Calculated properties

With HSE06, we obtain for a tetragonal In$_2$AgAu$_6$(100) slab in P4$_2$/mnm (t$_{film}$ = 4.4 Å) a calculated band-gap energy of 0.00 eV.
Calculations on a tetragonal AuSrP(100) slab in I4$_1$md (t$_{film}$ = 6.4 Å) with r²SCAN+D3(BJ) yield a calculated band-gap energy of 0.00 eV.
Calculations on a tetragonal Zn$_5$Ag$_2$Rh(100) slab in I4/mmm (t$_{film}$ = 9.8 Å) with HSE06 yield a calculated band-gap energy of 0.00 eV.
With HSE06, we obtain for orthorhombic MoW$_2$Nb$_2$Ta in Cmmm a calculated band-gap energy of 0.00 eV.
With TM, we obtain for a trigonal Ag$_2$CaS$_2$(11-20) slab in P-3m1 (t$_{film}$ = 10.3 Å) a calculated band-gap energy of 1.02 eV.
With HISS+SOC, we obtain for HgBi2 in P-3m1 a calculated band-gap energy of 0.00 eV.
Calculations on an orthorhombic GeSiO$_4$(010) slab in Cmmm (t$_{film}$ = 9.2 Å) with HSEsol yield a calculated band-gap energy of 4.06 eV.
Calculations on a rhombohedral HgAsP(11-20) slab in R3m (t$_{film}$ = 5.2 Å) with GGA-PBEsol yield a calculated band-gap energy of 0.74 eV.